Simulation summary

an O vacancy near the interface of amorphous Al2O3 on amorphous InGaZnO4, 3.9 Å into the amorphous InGaZnO4 from interface 2, at a site bonded to 3 Ga + 1 Zn; hybrid DFT (HSE06) (remark: one site in one model; one charge is only metastable; the glass itself may hold the carrier; not converged with the cell's size; an unsure charge correction; a lower structure may be missing; this method missed its lab check); ε(+2/0) − E_VBM, a-InGaZnO₄: 3.25 eV; energy from the +2/0 transition level up to the amorphous InGaZnO₄ CBM: -0.63 eV; ε(+2/0) − E_VBM, a-Al₂O₃: 3.16 eV; energy from the +2/0 transition level up to the amorphous Al₂O₃ CBM: 2.28 eV
an O vacancy near the interface of amorphous SiO2 on amorphous InGaZnO4, 0.3 Å into the amorphous SiO2 from interface 1; DFT (r2SCAN) (remark: one site in one model; one charge is only metastable; a nearby site is lower; a lower state of another sort isn't counted; the same calculation in HSE06 missed its lab check); ε(+2/+1) − E_VBM, a-InGaZnO₄: 1.89 eV; ε(+2/0) − E_VBM, a-InGaZnO₄: 1.68 eV
interstitial O near the interface of amorphous HfO2 on amorphous InGaZnO4, 3.9 Å into the amorphous HfO2 from interface 1, bonded to 3 Hf + 1 O at charge +2, bonded to 3 Hf at charge -2; hybrid DFT (HSE06) (remark: one site in one model; not converged with the cell's size; this method missed its lab check); ε(+2/+1) − E_VBM, a-InGaZnO₄: 1.08 eV; energy from the +2/+1 transition level up to the amorphous InGaZnO₄ CBM: 1.54 eV; ε(+2/+1) − E_VBM, a-HfO₂: 0.71 eV; energy from the +2/+1 transition level up to the amorphous HfO₂ CBM: 4.84 eV